Simulation summary

- NaBr·2H<sub>2</sub>O [P2<sub>1</sub>/c]: r2SCAN+rVV10 average on-site force constant of Na 54 N/m, average on-site force constant of O 555 N/m, average on-site force constant of H 271 N/m, average on-site force constant of Br 40 N/m
- Ti5TaC6 [C2/m]: r2SCAN average on-site force constant of Ti 270 N/m, average on-site force constant of Ta 337 N/m, average on-site force constant of C 258 N/m
- Pb<sub>2</sub>As<sub>2</sub>O<sub>5</sub> [P2<sub>1</sub>/c]: r2SCAN average on-site force constant of Pb 111 N/m, average on-site force constant of As 399 N/m, average on-site force constant of O 184 N/m
- monoclinic FeGe: r2SCAN average on-site force constant of Fe 150 N/m, average on-site force constant of Ge 126 N/m
- CuN<sub>2</sub>O<sub>6</sub> [Pmn2<sub>1</sub>]: r2SCAN average on-site force constant of Cu 197 N/m, average on-site force constant of N 923 N/m, average on-site force constant of O 394 N/m
- NZP-type BaTi<sub>4</sub>P<sub>6</sub>O<sub>24</sub>: r2SCAN average on-site force constant of Ba 104 N/m, average on-site force constant of Ti 386 N/m, average on-site force constant of P 975 N/m, average on-site force constant of O 347 N/m
- Mg<sub>5</sub>CaSb<sub>4</sub> [P-3m1]: r2SCAN+rVV10 average on-site force constant of Ca 55 N/m, average on-site force constant of Mg 65 N/m, average on-site force constant of Sb 95 N/m
- MgCu2-type Ni<sub>2</sub>Pr: r2SCAN average on-site force constant of Pr 107 N/m, average on-site force constant of Ni 86 N/m